First-principles data

Within dielectric-dependent r2SCAN hybrid on r2SCAN geometries, O interstitial at the 90° Shockley partial dislocation in germanium in Fd-3m, cubic (Burgers vector 1/6⟨112⟩, line along ⟨110⟩, glide plane (111), core structure: glide set, with the single-period reconstruction, one defect per 16.1 Å of line) (remark: the same calculation in r2SCAN missed its lab check in Si; an electronic state is unsure) is found to have a binding energy to the dislocation (positive if they attract, charge 0) of 0.91 eV.
the formation of SiHI2 and OH from SiH2I2 and a free O atom via gas-phase abstraction was studied in CCSD(T)//ωB97X-D3(BJ), where its reaction enthalpy at 298 K equals -59.2 kJ/mol.
Within HSE06 ΔSCF on r2SCAN geometries, a F dopant on a C site complexed with a Be dopant on a Si site (F_{C}–Be_{Si}) in 4H-silicon carbide (4H polytype, charge -1, on the C site with 4 Si at 1.89 Å and the Si site with 4 C at 1.89 to 1.90 Å, atom: Si with 1 F at 1.67 Å and 3 C at 1.83 to 1.86 Å, 1.7 Å from the defect) (remark: such values missed their lab check; the frozen core may make Si's shifts 10 to 20% too large) is found to have a core-level Si 2p binding-energy shift (relative to the same site in the perfect crystal) of 0.65 eV and a core-level Si 2p binding-energy shift (relative to the mean over Si's sites in the perfect crystal) of 0.63 eV.
Within optB88-vdW on rev-vdW-DF2 geometries, an ordered monolayer of the alkyne C14H26 (R-C≡CH → RCC* + ½ H2, R = dodecyl) on clean NiAl(110) surface (1-molecule cell, 4.33 molecules/nm²) (remark: this kind of calculation missed its lab check; such changes were mostly too negative; noisy by about 0.05 eV) is found to have a change in work function on coating of -1.34 eV.
Ni on Si's site in zinc-blende SiGe in F-43m (an ordered alloy, charge -1, spin 1/2, about Cs symmetry, nucleus: Ni with 4 Ge at 2.29 to 2.35 Å, part of the defect and with the most spin) was studied in HSE06 (remark: transition-metal guests' couplings missed their lab check; not the lowest state that a search found; not HSE06's ground state; the orbital term is left out, and may be large), where its axial ⁶¹Ni hyperfine coupling b (A∥ = a + 2b) equals 36.5 MHz.
the reaction AlH(CH3)2 + HN(CH3)2 → AlH(N(CH3)2)(CH3) + CH4 in the gas phase was studied in ωB97X-D3(BJ), where its Al-C distance (reacting bond in the first reactant) equals 1.95 Å, its Al-C Mayer bond order (reacting bond in the first reactant) equals 1.06, its Hirshfeld charge on the Al in the first reactant equals 0.55 e, its H-N distance (reacting bond in the second reactant) equals 1.01 Å and its H-N Mayer bond order (reacting bond in the second reactant) equals 0.98.
a perovskite superlattice with BaTiO3 and CaTiO3 layered parallel to the (111) plane (1+1 cation planes per period, relaxed, R3 (#146), axes of the pseudocubic cell with a ≤ b ≤ c) was studied in r2SCAN+rVV10 (remark: not checked against measurements), where its mean polar displacement of Ti along a equals 0.103 Å, its mean polar displacement of Ti along b equals 0.103 Å and its mean polar displacement of Ti along c equals 0.103 Å.
Within DD-r2SCAN, W at an interstitial site (W_{i}) in m-hafnium oxide (N↑ − N↓ equivalent to 1 μB at q = -3 and 0 μB at q = -4) (remark: one charge is never the lowest (negative U); the host also self-traps holes; such values missed their lab check) is found to have a vertical emission energy if radiative (hole capture at charge -4) of 5.03 eV.
Within HSE06, a Rh dopant on a Ge site (Rh_{Ge}) in argutite (germanium dioxide) (charge +1, spin 1, about D2h symmetry, nucleus: Rh with 6 O at 1.91 to 1.92 Å, part of the defect and with the most spin) (remark: transition-metal guests' couplings missed their lab check; the orbital term is left out, and may be large) is found to have a principal ¹⁰³Rh hyperfine value (smallest in size) of 16.7 MHz, a principal ¹⁰³Rh hyperfine value (middle in size) of 47.5 MHz, a principal ¹⁰³Rh hyperfine value (largest in size) of 48.5 MHz and a core-polarization part of the isotropic ¹⁰³Rh hyperfine coupling of 12.2 MHz.
Within harmonic transition-state theory on rev-vdW-DF2, the reaction Si2H6* → 2 SiH3* on Ir(111) precovered with 2.5 Me-amd per nm² (1.61 nm² cell, Me-amd: N,N'-dimethylacetamidinate) (remark: this method missed its lab check on clean surfaces' barriers; a bond is so stretched that an adsorbate may be little more than its pieces; the path may rise further; only an estimate, as no saddle converged) is found to have a log10 of the backward rate constant in s⁻¹ (300 °C, per site at unit coverages) of -23.8.
the gas-phase protolysis SiH(N(CH3)2)3 + HCOOH → Si(N(CH3)2)3(OCHO) + H2 was studied in ωB97X-D3(BJ), where its reaction entropy at 298 K and 1 bar equals -49.4 J/(mol K) and its zero-point contribution to the reaction enthalpy equals -17.8 kJ/mol.
Within LAK on r2SCAN geometries, an O atom (of a hydroxyl; neighbours Zn at 2.17 Å (which has 5 O), In at 2.19 Å (5 O), In at 2.34 Å (6 O); H at 0.969 Å; 0.97 Å from the defect) at interstitial H (charge +1; as a hydroxyl; nearest metals Zn at 2.5 Å, In at 2.6 Å, In at 2.6 Å, In at 3.0 Å and Zn at 3.2 Å) in amorphous In-Zn mixed oxide with a molar In-to-Zn ratio of 5:1 (remark: such values missed their lab check; a learned potential made the glass) is found to have a quadrupole coupling C_Q of ¹⁷O of -6.60 MHz and a field-gradient asymmetry η of 0.24.
a missing Mo atom near the interface between an amorphous HfO2 overlayer and monolayer MoS2 (3.1 Å from interface 2 on the monolayer MoS2 side, 6-fold S-coordinated site) was studied in HSE06+D3(BJ) (remark: one site in one model; the carrier is trapped on other atoms nearby; not converged with the cell's size; this method missed its lab check), where its transition level above valence band of amorphous HfO2 (-1/-2) equals 2.37 eV and its transition level below conduction band of amorphous HfO2 (-1/-2) equals 3.18 eV.
Within HSE06, an unsaturated bond on a Si atom bonded to three O atoms, close to the interface of SiO2 on Si0.75Ge0.25(110) strained to match Si (4.3 Å into the amorphous SiO2 from interface 2, total charge 0, reaction: Si-H + NH3 → Si-NH2 + H2) (remark: one path at one site in one model; an end point may not be fully relaxed; may include a change elsewhere in the stack; the path dips below its end; not checked against measurements) is found to have an energy of the final state relative to the neutral passivated site alone and NH3 in the gas of 0.27 eV.
a Ge dangling bond (backed by three Ge) near the interface of Al2O3 on Ge(001) (0.7 Å into the Ge from interface 1, the upper (001) face of Ge against Al2O3, total charge 0, reaction: Ge-H + H′2 → Ge-H′ + HH′) was studied in HSE06 (remark: one path at one site in one model; an end point may not be fully relaxed; not checked against measurements), where its energy of the final state relative to the neutral passivated site alone and H2 in the gas equals 0.17 eV.
Within LC-ωPBE-D3(BJ)/SMD//B3LYP-D4 with no outer waters and a literature proton hydration energy, the reaction [Pd(C2H8N2)(H2O)2]²⁺ ⇌ [Pd(C2H8N2)(OH)(H2O)]⁺ + H⁺ in aqueous solution (ligand, in any protonation state: ethylenediamine) (remark: the same calculation in ωB97M-V/SMD missed its lab check; the method's mean absolute error on like measurements is 4.1 log units) is found to have a pKa at 25 °C of 5.8.